crystal & symmetry & method & theoretical bandgap energy [eV] \\
\hline
Co4 Pd1 & C2/m & PBEsol+DMFT & 0.00 \\